Computed values

formula, space group, case, method, remark, result
gaseous Hf(OMe)4(thf), -, name: tetramethoxo(tetrahydrofuran)hafnium, G0W0@ωB97X-D3(BJ)//ωB97X-D3(BJ), not checked against measurements, "binding energy of occupied level 13 (counted from the highest, with levels of like energy grouped) 14.8 eV; binding energy of occupied level 14 (counted from the highest, with levels of like energy grouped) 15.0 eV; binding energy of occupied level 15 (counted from the highest, with levels of like energy grouped) 15.2 eV; binding energy of occupied level 16 (counted from the highest, with levels of like energy grouped) 16.0 eV; binding energy of occupied level 17 (counted from the highest, with levels of like energy grouped) 17.0 eV; binding energy of occupied level 18 (counted from the highest, with levels of like energy grouped) 17.5 eV"
wurtzite GaN, P63mc, "Li on Ga's site next to Mn on Ga's site, charge 0, spin 1, about Cs symmetry, nucleus: Ga with 4 N at 1.87 to 2.04 Å, 3.21 Å from the atom with the most spin, mean of 2 alike", hybrid DFT (HSE06), the isotropic part lacks core polarization, isotropic ⁶⁹Ga hyperfine coupling a 23.7 MHz; axial ⁶⁹Ga hyperfine coupling b (A∥ = a + 2b) 1.71 MHz